| Formula | Symmetry | Case | Theory | Energy relative to the P-3c1 order [meV/atom] |
|---|---|---|---|---|
| Mg4Nb2O9 | P321 | P321 order with 50% unlike pairs | MACE-MPA-0 (machine-learned potential) | 133.5 |